Simulation summary

## Ta2NbN3 in P-6m2, No. 187
GGA-PBE results
density of states within about 0.2 eV of the Fermi level: 0.052 states/eV per atom